Calculated properties

r2SCAN+rVV10, for the best-conducting or the mean polarisation predicts that CdSn2As2 (R-3m) (remark: above a zero of ε1 at 1.34 eV that is too damped to count) has a lowest plasmon energy ħω_p (highest-conductivity or averaged polarization) of 14.39 eV.
r2SCAN, for the best-conducting or the mean polarisation gives MnGaGe (P4/nmm) (remark: above a zero of ε1 at 0.97 eV that is too damped to count) a lowest plasmon energy ħω_p (highest-conductivity or averaged polarization) of 15.83 eV.